low-density non-crystalline InGaZnO4 (mass density 5.24 g/cm³), Ga atom (with a share of the trapped electrons; neighbours O at 1.85, 1.92 and 1.93 Å; nearest metal Ga at 2.42 Å; 3.63 Å from the defect) at interstitial H (charge -1; as a hydroxyl; nearest metals Zn at 2.5 Å, Ga at 2.7 Å, In at 2.9 Å, Ga at 3.3 Å and Ga at 3.6 Å) by LAK ΔSCF on r2SCAN geometries (remark: not checked against measurements; a learned potential made the glass; metals trap two of the electrons, and in HSE06 such forms are almost never as stable as charge +1; includes a lasting rearrangement of the glass; without the cell's charged background, about 0.2 eV higher per unit of positive charge) => ΔEB(Ga 2p) with respect to the pristine-film Ga average -0.22 eV